Simulation summary

## sphalerite-structure ZnO:Ca (50 at.% of cations), cell and ions relaxed to zero stress, single Zn24Ca24O48 SQS cell
r2SCAN+rVV10 results
volume per cation site: 28.36 Å³

## non-polar orthorhombic (Pbcn) HfO2 with Zr on 50% of the cation sites, with the dopants filling adjacent cation planes in turn, normal to the polar phase's c axis, Hf16Zr16O64 supercell, zero stress
r2SCAN+rVV10 results
volume per cation site: 36.68 Å³

## polar orthorhombic (Pca21) HfO2 with In on 6.25% of the cation sites and Ta on 6.25% of the cation sites, stress-free, one quasi-random Hf28In2Ta2O64 cell, uniform polarization reversal with the polar and spacer layers swapping roles
r2SCAN+rVV10 results
volume per cation site (at the transition state): 35.04 Å³
theoretical band gap (at the transition state): 4.68 eV

## t-phase ZrO2 (space group P42/nmc) with 12.5 cation% Sc and 12.5 cation% Nb, cell and ions relaxed to zero stress, single Zr24Sc4Nb4O64 SQS cell
r2SCAN+rVV10 results
volume per cation site: 33.28 Å³

## tetragonal (P42/nmc) HfO2 with Gd on 6.25% of the cation sites and compensating vacancies on 1.56% of the O sites, clamped to the polar phase's (001) plane at -3% biaxial strain, in its own lowest orientation, one quasi-random Hf30Gd2O63 cell
r2SCAN+rVV10 results
volume per cation site: 32.43 Å³
mean in-plane stress (positive if tensile): -10.1 GPa

## Al–Sc co-doped polar o-phase ZrO2 (Pca2_1) with Al on 3.12% and Sc on 3.12% of cation sites, compensated by vacancies on 1.56% of O sites, cell and ions relaxed to zero stress, single Zr30AlScO63 SQS cell
r2SCAN+rVV10 results
volume per cation site: 33.70 Å³
mean polar displacement of the anions from their fluorite sites: 0.260 Å

## rs-Al0.67Sc0.33N with 4.17 cation% Zn and 4.17 cation% Ti, cell and ions relaxed to zero stress, single Al28Sc16Ti2Zn2N48 SQS cell
r2SCAN+rVV10 results
volume per cation site: 18.94 Å³

## monoclinic (P21/c) Hf0.5Zr0.5O2 with Ga on 12.5% of the cation sites and compensating vacancies on 3.12% of the O sites, clamped to the polar phase's (001) plane at -2% biaxial strain, in its own lowest orientation, one quasi-random Hf14Zr14Ga4O62 cell
r2SCAN+rVV10 results
volume per cation site: 33.46 Å³
mean in-plane stress (positive if tensile): -6.8 GPa

## rock salt AlN with Ca on 12.5% of the cation sites and Zr on 12.5% of the cation sites, stress-free, one quasi-random Al36Ca6Zr6N48 cell
r2SCAN+rVV10 results
volume per cation site: 19.20 Å³

## polar orthorhombic (Pca21) HfO2 with Y on 6.25% of the cation sites and Nb on 6.25% of the cation sites, stress-free, one quasi-random Hf28Y2Nb2O64 cell, lowest unconstrained path found for polarization reversal in 32 formula units
r2SCAN+rVV10 results
volume per cation site (at the transition state): 33.07 Å³
theoretical band gap (at the transition state): 3.54 eV

## wurtzite GaN alloyed with Sr and Ti at 8.33% and 8.33% of the cation sites, respectively, zero stress, one Ga40Sr4Ti4N48 SQS supercell, coherent switching path through the planar layered-hexagonal structure
r2SCAN+rVV10 results
volume per cation site (at the transition state): 23.42 Å³
c/a ratio (at the transition state): 1.378
theoretical band gap (at the transition state): 1.63 eV

## antipolar orthorhombic (Pbca) HfO2 with Mn on 3.12% of the cation sites and compensating vacancies on 1.56% of the O sites, stress-free, one quasi-random Hf31MnO63 cell
r2SCAN+rVV10 results
volume per cation site: 32.93 Å³
net spin moment of the cell (from a start with parallel spins): 5 μB